DFT results

the reaction Ru(EtCp)(dmpd)* → Ru(cyclo[C(CHCH3)CHCHCHCH])(dmpd)* + H* on Ru(0001) precovered with 5.0 O per nm² (1.59 nm² cell, dmpd: 2,4-dimethylpentadienyl) was studied in optB88-vdW//rev-vdW-DF2 (remark: the same calculation in rev-vdW-DF2 missed its lab check on clean surfaces' barriers; the barrier may be too high, as the path starts above the reactants' lowest state; any barrier to entering the layer is left out), where its transition-state level on the energy profile, with the gas-phase reactant as zero equals -0.75 eV.
Within r²SCAN, an In atom (neighbours O at 2.08, 2.15, 2.19, 2.21, 2.24 and 2.39 Å; nearest metal In at 3.18 Å; 3.15 Å from the defect) at interstitial H (charge +1; as a hydroxyl; nearest metals Ga at 2.3 Å, Ga at 2.3 Å, Ga at 2.5 Å, Ga at 2.9 Å and In at 3.2 Å) in amorphous In-Ga oxide (In:Ga = 1:1) (remark: such values missed their lab check, which had only other elements; a learned potential made the glass) is found to have an indium-115 quadrupolar coupling C_Q of 269 MHz and an asymmetry η_Q of the quadrupole coupling tensor of 0.48.
Within r2SCAN-D4//ωB97X-D3(BJ), the gas-phase dissociative electron attachment e⁻ + GaH(OtBu) → GaH⁻ + OtBu (remark: not checked against measurements) is found to have a thermodynamic energy threshold E_thr at 0 K of 2.22 eV.
Within LDA, germanium-doped Hf0.5Zr0.5O2 in the polar Pca2_1 phase, Ge on 6.25% of cation sites (film orientation (001), biaxial strain -3%, alloy model: one Hf15Zr15Ge2O64 SQS, domain state: single, tensor axes: 1 = long axis, 3 = P direction from the fluorite reference) (remark: not checked against measurements; functionals disagree widely) is found to have a piezoelectric modulus d33,f of a laterally clamped film along the surface normal of -2.07 pm/V.
Within HSE06, a regular O atom (as a self-trapping site) near the interface of amorphous HfO2 on amorphous In3GaZn2O8 (6.2 Å from interface 2 in a-HfO2, coordinated by 2 Hf) (remark: one site in one model) is found to have a total spin moment in charge state +1 of 1 μ_B and a largest Hirshfeld-projected spin on any one atom, an O atom, charge state +1 of 0.59 μ_B.
the gas-phase dissociative electron attachment e⁻ + SnCl4(OMe2) → SnCl3(OMe2)⁻ (as loosely held pieces) + Cl was studied in B2GP-PLYP-D3(BJ)//ωB97X-D3(BJ) (remark: not checked against measurements), where its thermodynamic energy threshold E_thr at 0 K equals -0.49 eV.
H3O⁺-assisted Ge–O cleavage by aqueous HF in GeF3-OSiH3 (a cluster model of oxidized SiGe) (with 3 extra water molecules treated explicitly, 1 mol L⁻¹ preassembled etchant, via an associative pathway) was studied in ωB97M-V/SMD//B3LYP-D4 (remark: this method missed its lab check; the change with temperature is unreliable; rough, as its top isn't a saddle), where its effective activation Gibbs energy at 80 °C (maximum rise above the lowest preceding minimum, reactants included) equals 51.9 kJ/mol and its base-10 logarithm of the per-bond Eyring rate in s⁻¹ at 80 °C and a pre-associated etchant concentration of 1 mol L⁻¹ equals 5.2.
Within LAK on r2SCAN geometries, an In atom (bonded to 5 O; 3.07 Å from the defect) at an O vacancy holding one H (charge +1; as H on metal; the missing O was bonded to 3 In and 1 Ga; nearest metals In at 2.2 Å, In at 2.2 Å, In at 2.3 Å, Ga at 2.4 Å and In at 3.1 Å) in amorphous InGaZnO_x (In/Ga/Zn molar ratio 4/1/1) (remark: such values missed their lab check, which had only other elements; a learned potential made the glass) is found to have an indium-115 quadrupolar coupling C_Q of -78 MHz.
An ordered monolayer of the phosphonic acid C12H27O3P (R-PO(OH)2 → RPO3H* + H*, R = dodecyl, H* on a surface anion) on HfO2(-111) (monoclinic, clean surface) (packing density 4.58 molecules/nm², 2 per supercell) was studied in optB88-vdW on rev-vdW-DF2 geometries (remark: this kind of calculation missed its lab check; such changes were mostly too negative; a proton has passed between the heads, so the equation gives their average form), where its coating-induced vacuum level shift without band bending equals -1.31 eV.
Within HSE06, Fe on Al's site in In3AlAs4 (P-43m) (an ordered alloy) (remark: this method missed its lab check) is found to have a most positive stable charge of 0.00 e and a lower end of the stable charge-state range of -1 e.
single Mo atom on unsupported single-vacancy (SV) graphene, one C removed and the 3 vacancy-edge atoms exchanged for N (as adsorbed, periodic sheet model with 71 atoms) was studied in r2SCAN+rVV10, where its adatom-side work function equals 3.64 eV.
dissociative electron ionisation of an isolated OF2 molecule into OF⁺, atomic fluorine and 2 outgoing electrons was studied in ωB97M-V//ωB97X-D3(BJ) (remark: not checked against measurements), where its thermodynamic energy threshold E_thr at 0 K equals 14.33 eV.
Within rev-vdW-DF2, the band of the Si-O stretch of O bonded to Hf and Si (mixed with the Hf-O stretch of O bonded to Hf and Si; one mode per cell) at the reacting site after the step O-H* + HfCl4 → O-HfCl3* + HCl on Q³ α-cristobalite SiO2(101) surface (4.9 SiOH nm⁻²) (cell covering 1.6 square nanometres) (remark: not checked against measurements; the product may have lower forms) is found to have an infrared band strength per cell for out-of-plane polarisation of 360 km/mol.
Ti on Zn's site in zinc-blende ZnSe (F-43m) was studied in r2SCAN with HSE06 band edges (remark: this method missed its lab check on levels), where its zero-phonon line for hole capture in charge state 0 equals 1.48 eV, its Franck-Condon shift d_FC for capture of a hole by a center of charge 0 equals 0.31 eV, its average phonon energy for hole capture in charge state 0 equals 25 meV, its Huang–Rhys factor (lower bound) for hole capture in the 0 charge state equals 12.5, its classical hole capture barrier from the configuration coordinate diagram (initial charge 0) equals 1.12 eV and its emission FWHM at room temperature for hole capture in charge state 0 equals 0.31 eV.
An O atom (bonded to 1 In, 1 Ga and 1 Zn; 2.41 Å from the defect) at an O vacancy holding two H (charge 0; as two H on metals; the missing O was bonded to 1 In, 1 Ga and 2 Zn; nearest metals Ga at 1.9 Å, Zn at 2.2 Å, In at 2.4 Å, Zn at 2.5 Å and Ga at 3.5 Å) in amorphous InGaZnO4 (cooled at 3 K/ps) was studied in LAK on r2SCAN geometries (remark: such values missed their lab check; a learned potential made the glass), where its nuclear quadrupole coupling constant C_Q of ¹⁷O equals 5.19 MHz.
Within LAK on r2SCAN geometries, an O atom (bonded to 2 In and 2 Zn; 3.37 Å from the defect) at interstitial H (charge -1; as a hydroxyl; nearest metals Zn at 2.4 Å, Ga at 2.5 Å, Zn at 2.6 Å, In at 2.8 Å and In at 3.0 Å) in amorphous In-Ga-Zn oxide (In:Ga:Zn = 5:1:6) (remark: such values missed their lab check; a learned potential made the glass; it may ionize in a larger cell; metals trap two of the electrons, and in HSE06 such forms are almost never as stable as charge +1) is found to have a nuclear quadrupole coupling constant C_Q of ¹⁷O of 2.66 MHz.
Within r2SCAN+rVV10, one Cr atom on suspended single-layer 1H-MoS2 with a pair of neighbouring V_S in the upper face (adsorbed from below) is found to have a net Bader charge of Cr of 0.96 e, a Hirshfeld spin population of Cr, N↑ − N↓ of 4.24 μ_B, a total magnetisation of 4 μ_B, a minimum Cr–S distance of 2.36 Å and a minimum Cr–Mo distance of 2.89 Å.
The point defect Ta_Ga in wurtzite GaN (charge +2, atom: N with 1 Ta at 1.95 Å and 3 Ga at 2.03 Å, 1.9 Å from the defect) was studied in PBEsol ΔSCF on r2SCAN geometries (remark: such values missed their lab check), where its N 1s XPS chemical shift relative to the defect-free host equals 1.24 eV.
A Cl atom (bonded to Ta, and to Ni of the surface; Cl-Ta 2.39 Å, Cl-surface Ni 2.26 Å) of intact adsorbed TaCl5 on bare (010) surface of NiSi (space group Pnma, b < a and b < c) (adsorption density 0.89 nm⁻²) was studied in r2SCAN on r2SCAN+rVV10 geometries (remark: the thin slab distorts; the surface is metastable, as it has a lower form; at best metastable, as a reacted form is lower), where its net Bader charge of the chlorine atom in the ground state equals -0.53 e, its q_Bader(Cl) with the core hole (hole charge included) equals -0.02 e and its number of electrons gained by the adsorbate on core-hole formation from Bader analysis, which overestimates the charge transfer equals 0.72.
Within rev-vdW-DF2, the band of the bend of SiH bonded to Ge and two Si (2 modes per cell) at the reacting site before the step SiH2Cl* → SiH* + HCl(g) (at two bonded surface atoms (Ge-SiH2Cl and Ge-H)) on otherwise H-covered Si(110) (1.3 nm² cell) is found to have an intensity-weighted ⟨ν̃_harm⟩ of 604 cm⁻¹.
an O vacancy with added 2 H near the interface of amorphous SiO2 on amorphous InGaZnO4 (1.6 Å into the amorphous SiO2 from interface 1) was studied in HSE06 (remark: one site in one model; the passivant doesn't stay bonded at the defect; includes a wider rearrangement of the stack; its depth differs with its charge; not checked against measurements), where its binding energy of 2 H relative to free atoms (positive = bound), with the Fermi level at the valence band maximum of amorphous InGaZnO4 equals 10.29 eV and its −ΔE for the capture of 2 free H atoms, E_F at midgap of a-InGaZnO4 equals 7.67 eV.
Within r2SCAN+rVV10, wurtzite AlN co-doped with Ga (4.17% of cation sites) and Y (4.17% of cation sites) (zero pressure, one Al44Ga2Y2N48 SQS) is found to have an effective coordination number around Al of 4.0, an average bond length of Al of 1.894 Å, an effective coordination number around Ga of 4.0, an average bond length of Ga of 1.950 Å, an effective coordination number around Y of 4.0 and an average bond length of Y of 2.176 Å.
Within r2SCAN molecular dynamics, the recoil ejection of GeH2 from the surface of H/Si0.5Ge0.5(100)-(2×1) (1 H per dimer atom) + HF (0.8 nm⁻²) (kick along the outward normal to the group GeH2 as a whole, which has 1 Ge-Si and 1 Ge-Ge bonds to the surface and whose Ge lies 1.38 Å below the highest atom, 1.22 nm² cell at 0 K) (remark: not checked against measurements) is found to have an estimated outward kinetic energy of the ejected GeH2 after a recoil of 5.391 eV of 0.02 eV, an estimated outward kinetic energy of the ejected GeH2 after a recoil of 5.688 eV of 0.18 eV and an estimated outward kinetic energy of the ejected GeH2 after a recoil of 6.355 eV of 1.06 eV.
the gas-phase reaction BiCl2(OMe) → BiCl2 + OMe was studied in r2SCAN-D4//PBE0-D3(BJ) (remark: not checked against measurements), where its BDE at 298 K equals 239.5 kJ/mol.